When monoclinic Y2MgPdO5 (P21, No. 4) is calculated with r²SCAN, the volumetric mass density is 5.35 g/cm³, the energy above the convex hull of competing phases is 85 meV atom⁻¹ and the cohesive energy E_c is 6.00 eV/atom.

We ran r2SCANh on trigonal YCuS2 (P3m1, No. 156) and found that its ΔH_f is -1.65 eV/atom.

We ran r2SCAN+U on monoclinic Zn2Fe7O12 (C2/m, No. 12) and found that its largest atomic magnetic moment is 3.97 μB, its volume magnetization μ_0M is 0.21 T and its E(lowest non-FM order) − E(FM) is -205 meV per magnetic atom.

When CoPd2ZrO6 (P1) is calculated with r2SCAN+U (remark: the magnetic order is undecided), the total magnetic moment per atom is 0.20 μB per atom.

When orthorhombic Au2ScRuO6 (Imma, No. 74) is calculated with r²SCAN, the volumetric mass density is 8.52 g/cm³, the energy above the convex hull of competing phases is 55 meV atom⁻¹, the cohesive energy E_c is 4.76 eV/atom and the DOS at the Fermi level is 0.27 per eV per atom.

When orthorhombic CaSc2Ni (Pmc21, No. 26) is calculated with r²SCAN, the largest atomic magnetic moment is 0.07 μB, the volume magnetization μ_0M is 0.01 T and the magnitude of the spin polarisation of the Fermi-level density of states is 2 %.

When monoclinic Lu3RhO6 (P21/c, No. 14) is calculated with HSE, the calculated E_g is 3.73 eV.

When Ti3Nb2Mn7 (P-3m1) (double counting: fixed, bands: r2scan, kelvin: 600) is calculated with r2SCAN+DMFT at 600 K with a fixed double counting, paramagnetic, the DMFT bandgap E_g in the PM phase is 0.0 eV, the largest persistent on-site moment along one axis in the paramagnetic DMFT solution is 0.83 μB and the maximum root-mean-square z component of the instantaneous local moment in DMFT is 2.22 μB.